Cu2HgSiSeS3 [Cm] by perturbation theory (r2SCAN) => ε∞ (AMSET input) 8.9
monoclinic CrPSe3 [#12] by r2SCAN+rVV10 => density 4.82 g/cm3, decomposition energy (negative if stable) 22 meV/atom, cohesive energy (E_coh) 3.53 eV per atom
monoclinic Pb2OSe [#11] by r2SCAN meta-GGA => bulk elastic modulus 23 GPa
cubic Mo2MgO4 [#227], temperature: 300 by Boltzmann equation in PET-OMat, on a structure that the potential relaxed and DFT didn't => MLIP-predicted mean relative line width of the phonon modes at 300 K from the Peierls-Boltzmann equation 0.50 %, κC/(κP + κC) at 300 K (phonon BTE, ML potential) 1.00 %, relative weight of the four-phonon channel in the scattering of phonons that carry heat, from MLIP-based Boltzmann transport at 300 K 3.0 %, thermal-conductivity-weighted median phonon mean free path at 300 K from the BTE with a machine-learning interatomic potential 287.0 nm
MnAu [P4/mmm] by r2SCAN meta-GGA => density 12.69 g/cm3, decomposition energy (negative if stable) -12 meV/atom, cohesive energy (E_coh) 3.66 eV per atom, Fermi-level density of states 0.34 per eV per atom
monoclinic RuScCa2O6 [#14], (11-3) slab by r2SCAN meta-GGA => surface formation energy 1.43 J m-2
orthorhombic InMnSiO5 [#58] by r2SCAN+U => formation energy -2.38 eV per atom
orthorhombic Sc2CeS4 [#63] by r2SCAN meta-GGA (remark: the magnetic order is undecided) => max. atomic moment 1.07 Bohr magnetons, saturation magnetisation μ_0M_s 0.10 T, Fermi-level spin polarization magnitude 54 %
hexagonal Ga3ZnTi5 [#193], (11-22) slab by r2SCAN meta-GGA => WF 4.22 eV
orthorhombic SnLa2O [#63] by HSE06 hybrid DFT => magnetic moment per atom 0.00 Bohr magnetons per atom
W2Fe21C6 [Fm-3m] by r2SCAN meta-GGA => density 9.24 g/cm3, decomposition energy (negative if stable) 162 meV/atom, cohesive energy (E_coh) 5.37 eV per atom, Fermi-level density of states 0.58 per eV per atom
tetragonal Sn2Mg4Na [#136] by Eliashberg theory (on r2SCAN's linear response, with PBEsol's spin-orbit correction) => Sommerfeld coefficient γ (r2SCAN, SOC-corrected where applicable) 5.55 mJ/(mol K²), Tc (anisotropic Eliashberg, r2SCAN, any SOC correction included) 0.3 K, electron-phonon coupling constant λ 0.42, superconducting transition temperature from isotropic Eliashberg theory 0.2 K, r2SCAN London penetration depth λL in the clean limit, including any SOC correction 70 nm, superconducting coherence length in the clean limit 3294 nm